Calculated properties

Calculations on Ba5Sr4Ca3 in P-1, #2 with DFT (r2SCAN) yield a net magnetization of 0.0 μB per atom. Calculations on ScIr2Ga7 in I4/mmm, #139 with DFT (r2SCAN) yield a scandium 3d density of states at the Fermi energy per eV per scandium atom of 0.75, an iridium 5d density of states at the Fermi energy per eV per iridium atom of 0.57, a gallium 4s density of states at the Fermi energy per eV per gallium atom of 0.050 and a gallium 4p density of states at the Fermi energy per eV per gallium atom of 0.28. With DFT (r2SCAN), we obtain for ZrTiCu2 in Fm-3m a logarithmic derivative of the magnetic moment with respect to volume of 0.53 and a bulk modulus under hydrostatic loading of 129 GPa. Calculations on Ta2V in Cmcm, #63 with DFT (r2SCAN) yield a shortest V–V distance of 2.50 Å, a nearest-neighbour bond length d(Ta–V) of 2.54 Å and a shortest Ta–Ta distance of 2.68 Å. With DFT (r2SCAN), we obtain for Y4Ni3Pd in Pmm2 a ⟨V_Bader⟩(Y) of 16.7 Å³, a ⟨V_Bader⟩(Ni) of 23.6 Å³ and a ⟨V_Bader⟩(Pd) of 27.5 Å³. With r2SCAN+rVV10, we obtain for Cu3TeS in P21/m a nearest-neighbour bond length d(Cu–S) of 2.23 Å and a nearest-neighbour bond length d(Cu–Te) of 2.57 Å. With DFT (r2SCAN), we obtain for Mg5In in Cm, #8 a ħω_p of 6.67 eV, a √⟨v_F²⟩ of 10.3 ×10⁵ m/s, a ρλ of 12.2 ×10⁻¹⁶ Ω m², a smallest intraband plasma frequency of 6.25 eV, a maximum plasma frequency of 7.15 eV and a resistivity scaling figure of merit ρλ for the best axis of 10.8 ×10⁻¹⁶ Ω m². Calculations on GeSbP in Pm, #6 with r2SCAN+rVV10 yield a bandgap pressure coefficient α_P of -46.5 meV/GPa, a calculated slope of E_g versus the natural logarithm of volume of 1.63 eV, a calculated derivative of the smallest direct gap with respect to ln V of 0.21 eV and a bulk modulus under hydrostatic loading of 35.1 GPa.